Relaxed structures from a DFT study of these cases:
- a Ga vacancy with added H near the interface of amorphous SiO2 on β-Ga2O3(-201)
- a Ga vacancy near the interface of amorphous SiO2 on β-Ga2O3(-201)

They can include metastable forms and reference structures, such as a clean host or a free molecule. Learned potentials proposed many of the starting structures, and made any amorphous part.

A periodic cell (Ga59HO156Si33, charge -1, net moment 1 μB), relaxed in HSE06:
249
Lattice="10.5862 0 0 0.3246 10.5813 0 0 0 27.0751" pbc="T T T"
Ga 4.12 6.861 0.32
Ga 8.009 0.612 0.387
Ga 10.278 2.912 0.677
Ga 1.772 4.786 0.699
O 9.795 1.131 0.837
O 3.527 5.185 0.823
O 5.841 7.198 0.918
O 8.059 9.417 0.906
O 1.453 3.041 1.093
O 8.98 6.553 1.057
O 2.083 0.335 1.211
O 10.774 8.903 1.269
O 6.952 1.663 1.411
O 3.051 8.023 1.386
Ga 6.393 8.859 1.359
O 4.135 2.395 1.482
O 6.308 4.493 1.469
O 5.149 10.13 1.533
O 9.08 3.889 1.582
O 0.844 6.013 1.674
Ga 4.574 4.106 2.22
Ga 0.171 0.093 2.285
Ga 7.453 3.255 2.314
Ga 6.598 6.119 2.341
Ga 9.05 8.483 2.288
Ga 5.331 1.231 2.351
Ga 2.493 2.115 2.405
Ga 1.504 7.561 2.445
Ga 3.545 9.623 2.436
Ga 9.705 5.49 2.554
O 7.222 8.019 2.983
O 0.799 1.557 3.283
O 1.728 9.331 3.328
O 9.539 10.08 3.252
O 2.989 3.707 3.374
O 5.088 5.698 3.38
O 10.06 7.307 3.415
O 3.496 0.76 3.46
O 5.795 2.887 3.463
O 7.966 5.338 3.457
O 6.391 0.101 3.627
O 8.557 2.289 3.637
O 0.17 4.392 3.709
O 4.57 8.541 3.671
O 2.357 6.538 3.776
Ga 8.05 0.626 4.172
Ga 10.246 2.706 4.2
Ga 1.871 4.832 4.251
Ga 4.071 6.884 4.289
Ga 6.217 9.057 4.281
Ga 1.569 9.432 5.239
Ga 3.432 0.939 5.314
Ga 5.607 3.091 5.279
Ga 7.788 5.243 5.311
Ga 9.961 7.337 5.296
O 7.302 3.56 5.843
O 1.065 7.773 5.824
O 3.251 9.836 5.838
O 5.12 1.405 5.855
O 9.492 5.655 5.853
O 0.07 0.064 5.969
O 7.908 0.735 6.034
O 2.279 2.16 6.05
O 6.592 6.426 6.027
O 8.734 8.518 5.974
O 10.115 2.835 6.056
O 4.455 4.27 6.082
O 1.724 4.929 6.1
O 3.879 7.032 6.122
O 6.031 9.162 6.091
Ga 9.402 10.062 7.009
Ga 6.111 0.375 7.127
Ga 0.714 1.584 7.054
Ga 8.307 2.491 7.085
Ga 2.914 3.682 7.123
Ga 10.512 4.566 7.114
Ga 5.074 5.796 7.134
Ga 2.109 6.673 7.103
Ga 7.218 7.924 7.123
Ga 4.263 8.798 7.148
O 7.635 9.7 8.049
O 9.517 1.246 8.054
O 1.133 3.326 8.124
O 8.945 3.991 8.131
O 0.543 6.11 8.066
O 5.479 7.551 8.129
O 2.693 8.22 8.091
O 4.872 10.367 8.106
O 6.779 1.896 8.153
O 3.318 5.436 8.164
O 10.438 8.971 8.17
O 1.722 0.502 8.268
O 3.942 2.607 8.342
O 6.102 4.723 8.334
O 8.267 6.803 8.286
Ga 9.952 7.305 8.806
Ga 1.518 9.414 8.822
Ga 3.385 0.954 8.948
Ga 5.604 3.068 8.994
Ga 7.775 5.163 8.979
Ga 9.388 1.331 9.901
Ga 7.447 9.821 9.925
Ga 1.024 3.423 10.005
Ga 3.236 5.537 10.042
Ga 5.43 7.67 10.028
O 9.19 10.237 10.342
O 0.453 1.774 10.54
O 7.097 8.137 10.467
O 2.697 3.868 10.584
O 4.926 5.998 10.618
O 10.062 7.425 10.588
O 1.399 9.471 10.648
O 4.246 8.862 10.721
O 3.175 1.106 10.757
O 5.495 3.152 10.84
O 10.4 4.583 10.783
O 7.543 4.885 10.772
O 6.012 0.344 10.853
O 2.098 6.715 10.854
O 8.333 2.228 11.22
Ga 10.258 9.115 11.493
H 8.032 8.194 11.64
Ga 0.388 6.192 11.687
Ga 2.701 8.344 11.712
Ga 1.513 0.666 11.87
Ga 3.623 2.765 11.948
Ga 8.871 4.136 11.854
Ga 5.919 4.893 11.851
Ga 4.677 10.411 11.928
Ga 6.412 1.835 12.003
O 8.61 8.618 12.367
O 10.386 0.116 12.574
O 2.957 9.965 12.676
Ga 9.135 1.37 12.819
O 4.752 1.508 12.803
O 4.259 4.397 12.805
O 9.126 5.76 12.819
O 0.68 7.881 12.797
O 1.963 2.289 12.87
O 1.382 5.118 12.986
O 6.564 6.37 13.07
O 3.604 7.245 13.066
O 6.866 3.554 13.165
O 5.704 9.293 13.207
O 7.508 0.727 13.341
O 9.7 3.044 13.256
Ga 3.068 5.584 13.457
Ga 7.473 9.529 13.465
Ga 0.834 3.484 13.683
Ga 5.277 7.593 13.717
Si 8.124 6.424 13.967
Si 0.367 7.88 14.39
O 7.568 7.973 14.638
Si 6.899 3.828 14.797
O 9.491 7.247 14.772
O 0.702 9.355 14.937
O 7.746 5.194 15.03
O 1.377 6.837 15.084
O 0.725 4.092 15.416
O 7.561 2.538 15.546
O 5.418 3.973 15.499
O 4.928 7.263 15.458
O 3.063 5.211 15.608
O 9.174 0.389 15.663
Si 1.399 5.448 15.901
Si 0.402 10.43 16.09
O 1.086 1.12 16.279
Si 8.034 1.281 16.415
O 3.138 2.841 16.419
Si 4.09 4.14 16.373
Si 4.872 8.06 16.807
O 3.915 9.391 16.844
O 6.789 0.39 16.956
O 6.38 8.506 17.237
Si 2.042 2.011 17.267
O 0.866 5.822 17.364
O 0.466 9.553 17.434
O 8.849 1.736 17.728
O 4.404 4.615 17.902
O 4.23 7.181 18.027
Si 6.708 9.838 18.064
O 2.976 1.072 18.17
O 8.045 4.144 18.208
O 1.217 2.917 18.335
Si 3.773 10.137 18.284
Si 10.725 6.242 18.737
O 9.105 6.426 18.727
Si 4.825 5.912 18.806
O 6.427 6.112 18.826
Si 8.398 2.731 18.887
Si 0.969 9.19 18.918
O 5.307 10.171 18.869
Si 7.859 5.469 19.114
O 2.549 9.46 19.13
O 7.947 9.578 19.083
O 0.75 7.631 19.24
O 7.04 2.196 19.603
Si 0.57 3.441 19.73
O 0.499 5.052 19.756
O 10.538 10.065 19.843
O 9.662 2.837 19.882
O 4.272 5.876 20.329
Si 8.994 9.811 20.297
O 7.866 4.987 20.66
O 8.144 0.483 21.15
Si 6.952 1.554 21.096
O 1.364 3.057 21.06
O 5.523 0.844 21.345
O 9.079 8.566 21.33
O 3.328 10.26 21.723
Si 4.375 5.58 21.933
Si 7.283 4.359 22.035
O 3.535 2.291 22.088
O 7.317 2.743 22.119
Si 4.129 0.812 22.163
O 5.717 4.717 22.174
Si 2.331 3.324 22.316
O 3.02 4.782 22.34
O 0.88 8.784 22.532
Si 9.821 8.656 22.773
Si 2.161 9.77 22.806
O 4.505 6.864 22.913
O 8.253 4.927 23.183
O 1.188 0.585 23.258
O 9.288 10.001 23.515
O 9.323 7.342 23.576
O 4.475 0.566 23.721
O 1.5 3.074 23.708
O 3.045 9.188 24.019
Si 8.269 6.227 24.142
O 6.735 6.66 24.25
Si 0.949 1.701 24.378
Si 5.223 7.2 24.361
O 5.532 8.792 24.554
Si 4.385 9.895 24.634
O 9.96 1.593 24.736
Si 9.014 0.251 24.899
O 8.717 5.808 25.615
O 4.303 6.736 25.584
O 7.702 0.748 25.661
O 1.716 1.39 25.779
O 9.931 9.71 25.922
O 4.093 10.414 26.135
O 0.222 7.239 26.3
O 1.802 9.363 26.327
Si 2.272 0.143 26.669
O 10.717 4.647 26.715
Si 0.37 8.782 26.703
Si 9.793 6.045 26.779

A periodic cell (Ga59HO156Si33, charge -1, net moment 1 μB), relaxed in HSE06:
249
Lattice="10.5862 0 0 0.3246 10.5813 0 0 0 27.0751" pbc="T T T"
Ga 4.112 6.846 0.309
Ga 7.999 0.598 0.375
Ga 10.266 2.9 0.668
Ga 1.764 4.77 0.693
O 9.784 1.118 0.829
O 3.517 5.171 0.813
O 5.831 7.185 0.911
O 8.048 9.403 0.894
O 8.977 6.549 1.049
O 1.438 3.029 1.092
O 2.074 0.326 1.206
O 10.769 8.894 1.258
O 6.938 1.648 1.396
O 3.04 8.009 1.372
Ga 6.382 8.846 1.351
O 4.121 2.38 1.472
O 6.295 4.479 1.459
O 5.137 10.115 1.524
O 9.064 3.878 1.568
O 0.832 5.997 1.665
Ga 4.561 4.09 2.209
Ga 0.157 0.079 2.276
Ga 5.319 1.216 2.34
Ga 7.44 3.238 2.301
Ga 6.583 6.105 2.333
Ga 9.04 8.465 2.272
Ga 2.48 2.099 2.398
Ga 1.492 7.549 2.431
Ga 3.533 9.61 2.427
Ga 9.69 5.476 2.545
O 7.21 8.005 2.974
O 9.527 10.061 3.241
O 0.785 1.54 3.279
O 1.715 9.317 3.319
O 5.782 2.871 3.45
O 2.976 3.692 3.365
O 7.952 5.324 3.447
O 5.074 5.682 3.37
O 10.045 7.291 3.406
O 3.483 0.746 3.453
O 6.378 0.087 3.615
O 8.542 2.269 3.624
O 0.15 4.374 3.697
O 4.558 8.526 3.659
O 2.342 6.524 3.762
Ga 8.038 0.605 4.163
Ga 10.229 2.689 4.19
Ga 1.852 4.818 4.232
Ga 4.057 6.87 4.274
Ga 6.204 9.043 4.27
Ga 1.548 9.421 5.228
Ga 3.411 0.926 5.308
Ga 5.59 3.072 5.266
Ga 7.769 5.225 5.301
Ga 9.938 7.322 5.285
O 5.102 1.388 5.846
O 7.285 3.541 5.83
O 9.47 5.641 5.848
O 1.044 7.758 5.809
O 3.23 9.821 5.826
O 0.047 0.047 5.964
O 7.89 0.708 6.025
O 2.25 2.145 6.038
O 10.088 2.817 6.046
O 6.577 6.411 6.018
O 8.714 8.5 5.97
O 4.439 4.253 6.068
O 1.692 4.913 6.079
O 3.861 7.019 6.105
O 6.015 9.149 6.08
Ga 9.382 10.043 7.011
Ga 6.095 0.344 7.115
Ga 0.687 1.57 7.051
Ga 8.293 2.47 7.069
Ga 2.883 3.671 7.1
Ga 10.488 4.552 7.104
Ga 5.055 5.783 7.12
Ga 2.083 6.66 7.077
Ga 7.201 7.906 7.119
Ga 4.243 8.782 7.134
O 9.49 1.228 8.05
O 6.765 1.869 8.127
O 1.094 3.315 8.117
O 8.925 3.972 8.129
O 3.28 5.415 8.12
O 0.525 6.092 8.066
O 5.46 7.539 8.112
O 2.674 8.198 8.076
O 7.612 9.666 8.055
O 4.847 10.354 8.091
O 10.425 8.948 8.162
O 1.699 0.485 8.255
O 3.913 2.594 8.315
O 6.097 4.704 8.312
O 8.25 6.792 8.296
Ga 9.939 7.289 8.813
Ga 1.505 9.396 8.809
Ga 3.36 0.942 8.93
Ga 5.584 3.042 8.928
Ga 7.764 5.148 8.979
Ga 9.341 1.316 9.903
Ga 7.432 9.755 9.943
Ga 0.944 3.427 10.003
Ga 3.152 5.524 9.986
Ga 5.381 7.658 10.014
O 9.175 10.209 10.32
O 0.412 1.763 10.526
O 4.856 5.96 10.498
O 7.042 8.089 10.518
O 2.633 3.856 10.552
O 10.044 7.42 10.599
O 1.387 9.468 10.635
O 3.146 1.111 10.737
O 4.201 8.861 10.691
O 5.997 0.307 10.844
O 5.486 3.102 10.778
O 10.331 4.578 10.829
O 7.519 4.909 10.784
O 2.066 6.711 10.842
O 8.299 2.201 11.239
Ga 10.276 9.128 11.485
Ga 5.81 4.793 11.662
Ga 0.379 6.192 11.689
H 8.159 8.101 11.716
Ga 2.685 8.341 11.724
Ga 1.477 0.669 11.856
Ga 3.559 2.731 11.919
Ga 8.788 4.148 11.94
Ga 4.648 10.406 11.913
Ga 6.41 1.788 11.994
O 8.673 8.646 12.374
O 10.369 0.121 12.573
O 4.193 4.362 12.739
O 2.927 9.984 12.658
O 4.735 1.52 12.77
O 0.703 7.885 12.816
Ga 9.102 1.354 12.851
O 1.925 2.284 12.863
O 9.096 5.818 12.883
O 1.365 5.126 12.98
O 6.939 3.532 13.143
O 5.965 6.049 13.095
O 3.567 7.287 13.079
O 5.625 9.325 13.199
O 9.683 3.037 13.28
O 7.485 0.656 13.35
Ga 3.065 5.609 13.415
Ga 7.409 9.441 13.407
Ga 0.822 3.494 13.686
Ga 5.247 7.645 13.834
Si 8.434 6.477 14.227
O 7.285 7.668 14.242
Si 0.505 7.906 14.432
Si 6.96 3.832 14.77
O 9.657 7.323 14.929
O 0.851 9.391 14.953
O 7.828 5.188 15.057
O 1.54 6.856 15.079
O 0.742 4.136 15.411
O 7.623 2.539 15.523
O 5.486 3.977 15.48
O 4.769 7.289 15.53
O 3.114 5.16 15.586
O 9.263 0.408 15.658
Si 1.475 5.464 15.897
Si 0.492 10.454 16.099
O 1.167 1.146 16.315
Si 8.101 1.287 16.398
Si 4.164 4.143 16.365
O 3.234 2.828 16.462
O 6.857 0.392 16.94
Si 4.828 8.104 16.857
O 3.893 9.448 16.903
O 6.37 8.541 17.18
Si 2.112 2.037 17.309
O 0.927 5.856 17.354
O 0.523 9.578 17.445
O 8.896 1.76 17.717
O 4.476 4.666 17.879
Si 6.741 9.847 18.041
O 4.249 7.243 18.119
O 8.06 4.163 18.205
O 3.01 1.119 18.27
O 1.264 2.966 18.337
Si 3.799 10.179 18.35
Si 10.771 6.263 18.726
O 9.148 6.431 18.711
Si 4.87 5.942 18.821
O 6.472 6.162 18.828
Si 8.429 2.75 18.875
Si 1.001 9.214 18.936
O 5.358 10.189 18.875
Si 7.893 5.491 19.112
O 7.976 9.554 19.057
O 0.782 7.653 19.242
O 2.574 9.495 19.189
O 7.074 2.202 19.587
Si 0.604 3.471 19.732
O 0.54 5.081 19.756
O 10.55 10.079 19.846
O 9.694 2.868 19.871
O 4.318 5.849 20.34
Si 9.007 9.804 20.284
O 7.884 5.006 20.657
O 8.137 0.468 21.135
Si 6.971 1.565 21.08
O 1.388 3.078 21.066
O 5.529 0.883 21.336
O 9.1 8.56 21.32
O 3.35 10.281 21.73
Si 4.405 5.575 21.946
Si 7.312 4.365 22.032
O 3.544 2.304 22.13
O 7.357 2.749 22.1
Si 4.151 0.83 22.175
O 5.745 4.71 22.198
Si 2.341 3.34 22.333
O 3.041 4.794 22.359
O 0.9 8.796 22.525
Si 9.841 8.661 22.763
Si 2.18 9.784 22.805
O 4.532 6.871 22.911
O 8.284 4.933 23.178
O 1.203 0.595 23.262
O 9.302 10.006 23.5
O 9.348 7.348 23.572
O 4.518 0.558 23.723
O 1.493 3.089 23.715
O 3.064 9.196 24.015
Si 8.29 6.235 24.134
O 6.757 6.669 24.239
Si 0.95 1.71 24.38
Si 5.243 7.198 24.364
O 5.542 8.787 24.584
Si 4.403 9.897 24.639
O 9.961 1.591 24.736
Si 9.017 0.246 24.891
O 7.702 0.739 25.648
O 8.727 5.812 25.609
O 4.317 6.714 25.576
O 1.716 1.399 25.781
O 9.926 9.696 25.91
O 4.093 10.426 26.133
O 0.236 7.231 26.298
O 1.799 9.368 26.313
Si 2.27 0.146 26.663
O 10.713 4.636 26.708
Si 0.372 8.777 26.692
Si 9.8 6.041 26.775

A periodic cell (Ga59HO156Si33, charge -2), relaxed in HSE06:
249
Lattice="10.5862 0 0 0.3246 10.5813 0 0 0 27.0751" pbc="T T T"
Ga 4.096 6.833 0.328
Ga 7.981 0.58 0.367
Ga 10.248 2.889 0.672
Ga 1.748 4.758 0.696
O 9.764 1.108 0.821
O 3.499 5.157 0.821
O 5.817 7.175 0.916
O 8.031 9.388 0.892
O 1.421 3.016 1.086
O 8.967 6.556 1.065
O 2.057 0.326 1.195
O 10.759 8.889 1.254
O 6.917 1.638 1.376
O 3.018 8.002 1.37
Ga 6.366 8.837 1.365
O 4.106 2.366 1.462
O 6.281 4.465 1.453
O 5.116 10.105 1.506
O 9.04 3.875 1.553
O 0.807 5.994 1.649
Ga 4.549 4.072 2.207
Ga 0.137 0.067 2.276
Ga 5.303 1.201 2.333
Ga 7.423 3.219 2.295
Ga 6.57 6.089 2.332
Ga 9.023 8.447 2.268
Ga 2.465 2.082 2.392
Ga 1.464 7.544 2.433
Ga 3.517 9.602 2.425
Ga 9.668 5.465 2.554
O 7.199 7.99 2.976
O 9.511 10.044 3.237
O 0.77 1.527 3.269
O 2.958 3.678 3.349
O 1.7 9.313 3.314
O 3.472 0.733 3.446
O 5.768 2.852 3.437
O 7.935 5.31 3.444
O 5.055 5.67 3.356
O 10.037 7.282 3.405
O 6.372 0.065 3.595
O 8.533 2.241 3.603
O 4.556 8.515 3.639
O 0.135 4.347 3.672
O 2.328 6.507 3.738
Ga 8.025 0.585 4.175
Ga 10.213 2.667 4.194
Ga 1.833 4.803 4.214
Ga 4.039 6.863 4.255
Ga 6.196 9.031 4.28
Ga 1.521 9.429 5.231
Ga 3.403 0.91 5.31
Ga 5.581 3.051 5.261
Ga 7.754 5.215 5.305
Ga 9.911 7.325 5.289
O 5.096 1.367 5.832
O 7.279 3.521 5.801
O 9.462 5.632 5.824
O 1.027 7.754 5.781
O 3.214 9.803 5.807
O 0.019 0.046 5.963
O 7.873 0.693 6.029
O 2.226 2.125 6.019
O 10.067 2.796 6.037
O 4.418 4.245 6.019
O 1.66 4.902 6.048
O 6.566 6.417 5.996
O 8.694 8.503 5.97
O 3.837 7.02 6.076
O 6.004 9.149 6.08
Ga 2.053 6.664 7.037
Ga 9.359 10.037 7.045
Ga 6.081 0.33 7.143
Ga 0.663 1.559 7.072
Ga 8.276 2.458 7.072
Ga 2.863 3.651 7.061
Ga 10.472 4.545 7.095
Ga 5.044 5.778 7.081
Ga 7.182 7.909 7.137
Ga 4.215 8.778 7.133
O 3.253 5.403 8.029
O 9.463 1.211 8.069
O 6.742 1.872 8.107
O 1.071 3.308 8.092
O 8.904 3.974 8.087
O 0.516 6.09 8.054
O 5.426 7.534 8.08
O 2.646 8.178 8.076
O 7.598 9.644 8.088
O 4.814 10.354 8.069
O 1.691 0.459 8.245
O 6.091 4.688 8.247
O 10.424 8.935 8.158
O 3.901 2.591 8.278
O 8.248 6.784 8.283
Ga 9.929 7.284 8.831
Ga 3.343 0.946 8.931
Ga 5.568 3.046 8.92
Ga 1.492 9.383 8.854
Ga 7.746 5.139 8.962
Ga 9.324 1.285 9.945
Ga 3.131 5.49 9.857
Ga 0.89 3.447 9.996
Ga 5.291 7.664 9.992
Ga 7.439 9.66 10.028
O 4.821 5.921 10.378
O 9.165 10.174 10.36
O 0.413 1.761 10.476
O 2.595 3.86 10.49
O 6.964 8.007 10.525
O 10.095 7.451 10.599
O 3.148 1.139 10.724
O 7.493 4.85 10.735
O 4.144 8.903 10.653
O 1.371 9.451 10.672
O 6 0.292 10.821
O 5.472 3.087 10.757
O 10.251 4.583 10.78
O 2.173 6.585 10.991
O 8.298 2.204 11.262
Ga 10.241 9.142 11.597
Ga 5.783 4.805 11.663
Ga 10.753 6.194 11.777
Ga 2.668 8.434 11.791
Ga 1.499 0.734 11.86
Ga 3.588 2.742 11.89
Ga 8.74 4.128 11.946
Ga 4.691 10.403 11.941
Ga 6.427 1.766 11.984
H 6.78 6.927 11.983
O 10.427 0.216 12.581
O 4.15 4.417 12.634
O 6.254 6.379 12.609
Ga 2.929 5.755 12.665
O 8.928 8.7 12.733
O 2.958 10.068 12.681
O 4.75 1.539 12.76
O 1.944 2.347 12.821
O 9.076 5.847 12.838
O 0.833 7.865 12.833
Ga 9.111 1.368 12.931
O 1.245 5.154 12.949
O 3.645 7.35 13.035
O 6.876 3.633 13.137
O 5.701 9.318 13.163
O 7.46 0.724 13.348
O 9.688 3.072 13.308
Ga 7.503 9.435 13.425
Ga 0.853 3.523 13.706
Ga 5.358 7.601 13.791
Si 8.44 6.571 14.202
O 7.319 7.756 14.418
Si 0.577 7.86 14.453
Si 6.918 3.909 14.776
O 9.759 7.206 14.935
O 7.806 5.251 14.997
O 0.85 9.372 14.972
O 1.655 6.85 15.107
O 0.98 4.114 15.417
O 7.566 2.587 15.509
O 5.462 4.108 15.512
O 4.838 7.21 15.476
O 9.296 0.498 15.616
Si 1.547 5.501 15.993
Si 0.519 10.501 16.053
O 1.214 1.191 16.21
O 3.113 5.289 16.331
Si 8.092 1.329 16.355
O 3.387 2.792 16.484
Si 4.234 4.171 16.567
Si 4.87 7.998 16.821
O 6.895 0.364 16.894
O 3.909 9.33 16.885
Si 2.171 2.042 17.232
O 6.395 8.491 17.178
O 0.613 5.891 17.261
O 0.55 9.709 17.456
O 8.863 1.836 17.677
Si 6.763 9.821 17.993
O 4.778 4.507 18.089
O 4.322 7.128 18.096
O 2.981 1.044 18.194
O 1.334 2.972 18.284
O 8.054 4.244 18.276
Si 3.818 10.124 18.295
Si 10.737 6.292 18.725
O 5.378 10.189 18.816
Si 8.441 2.799 18.869
Si 4.943 5.901 18.915
O 9.136 6.497 18.92
Si 1.03 9.241 18.915
O 7.998 9.559 19.028
O 6.512 6.255 19.078
O 0.814 7.674 19.179
O 2.611 9.463 19.185
Si 7.91 5.52 19.261
O 7.113 2.224 19.612
Si 0.662 3.487 19.664
O 0.62 5.098 19.705
O 9.748 2.888 19.815
O 10.57 10.063 19.867
Si 9.016 9.785 20.266
O 4.285 5.857 20.402
O 7.933 4.93 20.77
O 1.429 3.083 21.014
O 8.128 0.436 21.133
Si 6.969 1.539 21.074
O 5.511 0.868 21.292
O 9.097 8.537 21.305
O 3.334 10.255 21.727
Si 4.394 5.554 21.99
Si 7.296 4.299 22.111
Si 4.147 0.799 22.154
O 3.53 2.269 22.157
O 7.319 2.682 22.157
O 5.734 4.684 22.243
Si 2.331 3.317 22.319
O 3.037 4.764 22.413
O 0.891 8.756 22.537
Si 9.828 8.616 22.75
Si 2.168 9.752 22.801
O 4.519 6.853 22.953
O 1.181 0.557 23.261
O 8.246 4.847 23.288
O 9.335 7.29 23.545
O 9.274 9.948 23.502
O 4.551 0.505 23.69
O 1.44 3.061 23.676
O 3.062 9.178 24.013
Si 8.276 6.205 24.161
O 6.751 6.667 24.252
Si 0.908 1.688 24.355
Si 5.232 7.177 24.399
Si 4.395 9.887 24.637
O 9.918 1.562 24.7
O 5.522 8.763 24.652
Si 8.989 0.211 24.877
O 7.675 0.702 25.639
O 8.71 5.836 25.649
O 4.306 6.672 25.6
O 1.663 1.402 25.771
O 9.916 9.684 25.91
O 4.068 10.468 26.108
O 0.238 7.225 26.301
O 1.793 9.368 26.304
Si 2.246 0.16 26.651
O 10.701 4.63 26.705
Si 0.37 8.772 26.69
Si 9.802 6.043 26.799
